Calculated properties

We ran r2SCAN on a (110) film of SrTl (about 8 Å thick) and found that its density of states within about 0.2 eV of the Fermi level is 0.746 states/eV per atom.

We ran HISS on Al2Ta2Hf (101) [P4/mbm] (10.8 Å film) and found that its density of states within about 0.2 eV of the Fermi level is 0.387 states/eV per atom.

We ran r2SCAN on hexagonal titanium diboride (10-11) (6.1 Å film) and found that its density of states within about 0.2 eV of the Fermi level is 0.332 states/eV per atom.

When V2TaSi6 (001) [C222] (19.2 Å film) is calculated with HSE06, the density of states within about 0.2 eV of the Fermi level is 0.356 states/eV per atom.

When MnBiSe3 [P21/m] is calculated with LDA, the density of states within about 0.2 eV of the Fermi level is 0.500 states/eV per atom, the spin polarisation near the Fermi level is 6.04 % and the largest spin moment on one atom is 3.399 μB.

We ran HISS on Al2AuZr [Cmcm] and found that its density of states within about 0.2 eV of the Fermi level is 0.452 states/eV per atom.

When Ga2Au2Ba (100) [I4/mmm] (4.5 Å film) is calculated with r2SCAN, the density of states within about 0.2 eV of the Fermi level is 0.637 states/eV per atom.

When Bi2RhCa (101) [P4/nmm] (8.2 Å film) is calculated with PBEsol, the density of states within about 0.2 eV of the Fermi level is 0.338 states/eV per atom.

When a two-dimensional crystal of Nb2TiSnS8 [C2] (2 layers) is calculated with r²SCAN+SOC, the density of states within about 0.2 eV of the Fermi level is 0.399 states/eV per atom.

When the (0001) surface of Pt3Sn [P63/mmc] (9.2 Å film) is calculated with r²SCAN+D3(BJ)+SOC, the density of states within about 0.2 eV of the Fermi level is 0.640 states/eV per atom.

When a (001) film of NbRhPt3 (about 8 Å thick ({110} on the underlying tetragonal axes), with V for the outermost Nb) is calculated with PBEsol, the density of states within about 0.2 eV of the Fermi level is 0.937 states/eV per atom.

We ran PBEsol on Sn2Ag2Au3 (110) [C2/m] (7.6 Å film) (remark: doubtful: the cells may differ in a second way, such as a distortion that only some of them made, so their differences needn't come from the stated change) and found that its density of states within about 0.2 eV of the Fermi level is 0.315 states/eV per atom.

We ran HSE06 on ZnAgTe2 (110) [I-42d] (8.8 Å film) and found that its density of states within about 0.2 eV of the Fermi level is 0.425 states/eV per atom.

We ran r²SCAN+rVV10 on ZnNiIrBa [R3m] and found that its density of states within about 0.2 eV of the Fermi level is 0.526 states/eV per atom and its mean Fermi velocity is 3.910 10⁵ m/s.

When Bi2ZnSc6 (10-10) [P-62m] (13.5 Å film) is calculated with BEEF-vdW, the density of states within about 0.2 eV of the Fermi level is 1.582 states/eV per atom.

When a thin (100)-oriented layer of NiPt2W (about 10 Å thick ({110} on the underlying tetragonal axes), with Pd for the outermost Ni) is calculated with HSE06, the density of states within about 0.2 eV of the Fermi level is 0.473 states/eV per atom.

We ran HSE06 on Pt2Ir (10-10) [P-3m1] (16.7 Å film) and found that its density of states within about 0.2 eV of the Fermi level is 0.927 states/eV per atom.

We ran vdW-DF-cx on the (101) surface of Pt5Zn [P4/mmm] (10.7 Å film) (remark: doubtful) and found that its density of states within about 0.2 eV of the Fermi level is 1.217 states/eV per atom.

We ran HSE06 on ZnMgSr (11-20) [P-6m2] (7.2 Å film) (remark: doubtful) and found that its density of states within about 0.2 eV of the Fermi level is 0.682 states/eV per atom.

When AuRhMg2 (110) [Fm-3m] (8.9 Å film) is calculated with PBEsol, the density of states within about 0.2 eV of the Fermi level is 0.460 states/eV per atom.

When Ti2Zr2N3 [C2/m] is calculated with PBEsol, the density of states within about 0.2 eV of the Fermi level is 0.471 states/eV per atom, the shear modulus (Hill average) is 126.9 GPa, the Young's modulus (Hill average) is 319.2 GPa, the Poisson's ratio (Hill average) is 0.258, the longitudinal speed of sound in a polycrystal is 7.867 km/s and the transverse speed of sound in a polycrystal is 4.492 km/s.

When Ge5Si4C [R3m] is calculated with r2SCAN, the density of states within about 0.2 eV of the Fermi level is 0.049 states/eV per atom.

We ran BEEF-vdW on the (001) surface of ZrTiGe [I4/mmm] (14.8 Å film) and found that its density of states within about 0.2 eV of the Fermi level is 1.132 states/eV per atom.

When GaZn2Ti3 [P4/mmm] is calculated with HISS+SOC, the density of states within about 0.2 eV of the Fermi level is 0.622 states/eV per atom.

We ran AM05 on a thin (101)-oriented layer of Zr2Ge (about 10 Å thick) and found that its density of states within about 0.2 eV of the Fermi level is 0.784 states/eV per atom.

When SnNb5 [Cmmm] is calculated with PBEsol, the density of states within about 0.2 eV of the Fermi level is 0.869 states/eV per atom, the shear modulus (Hill average) is 53.79 GPa, the Young's modulus (Hill average) is 146.4 GPa, the Poisson's ratio (Hill average) is 0.361, the longitudinal speed of sound in a polycrystal is 5.248 km/s and the transverse speed of sound in a polycrystal is 2.451 km/s.

When Sn2Ag3Ni3 [R-3m] is calculated with SCAN+rVV10, the density of states within about 0.2 eV of the Fermi level is 0.406 states/eV per atom.

When a thin (010)-oriented layer of Ni2Pt (about 11 Å thick, with Co for the outermost Ni) is calculated with HISS, the density of states within about 0.2 eV of the Fermi level is 0.227 states/eV per atom, the spin polarisation near the Fermi level is -36.20 % and the largest spin moment on one atom is 2.273 μB.

When AuRuLa4 (110) [C2/c] (13.9 Å film) is calculated with SG4, the density of states within about 0.2 eV of the Fermi level is 1.087 states/eV per atom.

We ran rVV10 on a two-dimensional crystal of SnVSSe3 [Pm] (2 layers) and found that its density of states within about 0.2 eV of the Fermi level is 0.500 states/eV per atom.

When Pd7ScGe2 [I4/mmm] is calculated with HSE06, the density of states within about 0.2 eV of the Fermi level is 0.266 states/eV per atom.

We ran r²SCAN+SOC on Au4Pd3Y (100) [Immm] (9.9 Å film) and found that its density of states within about 0.2 eV of the Fermi level is 0.357 states/eV per atom.